First-principles data

Formula & Space group & Method & Result \\
\hline
TlBaVO$_{4}$ & Pnma, no. 62 & DFT-HSE06 & calculated VBM–CBM gap 4.69 eV \\
Ti$_{4}$MoFe$_{3}$ & P4/mmm, no. 123 & DFT-r2SCAN & average interband ε₂ between 800 and 2500 nm 32 \\
C$_{10}$H$_{12}$Cl$_{2}$CuN$_{4}$O$_{2}$ & P$\bar{1}$, no. 2 & DFT-HSE06 & calculated minimum vertical gap between the valence and conduction bands 2.52 eV \\
Ca2(SO4)(OH)2 & C2/c & r2SCAN shifted to the HSE06 gap & n$_{a}$(589 nm) 1.57; index of refraction along b at a wavelength of 589 nm 1.58; index of refraction at 589 nm for light polarized perpendicular to the ab-plane 1.59 \\